{"formula": "m-HfO2(001) on a-SiO2", "case": "Hf atom (bonded to 6 O at 2.05 to 2.25 Å; 2.2 Å from the defect's centre; 4.1 Å into the monoclinic HfO2 from the interface) at an O vacancy (charge +1; spin moment 1 μB; 5.9 Å into the monoclinic HfO2 from the interface) in a stack", "xc": "hybrid DFT (HSE06)", "remark": "one small model of the interface", "q_Hf (IAO, ground state) [e]": 1.42}
{"formula": "orthorhombic Hf0.5Zr0.5O2(100) on amorphous SiO2", "case": "Hf atom (bonded to 7 O at 2.02 to 2.50 Å and 1 Cl at 2.52 Å; bonded to the added Cl; 0.7 Å into the orthorhombic Hf0.5Zr0.5O2 from the interface) at an O vacancy with added Cl (charge +1; 0.6 Å into the orthorhombic Hf0.5Zr0.5O2 from the interface) in a stack", "xc": "hybrid DFT (HSE06)", "remark": "one small model of the interface; the alloy is an ordered stand-in", "q_Hf (IAO, ground state) [e]": 1.57}